First-principles data

HISS predicts that Si_Hf point defect close to the interface of amorphous HfO2 on amorphous SiO2 (at a depth of 0.3 Å in amorphous HfO2 from interface 2, 7-fold coordinated by O) (remark: one site in one model; involves a charge at which the stack's own anions bond to each other; not converged with the cell's size; the same calculation in HSE06 missed its lab check) has a transition level above valence band of amorphous HfO2 (+2/0) of 1.48 eV.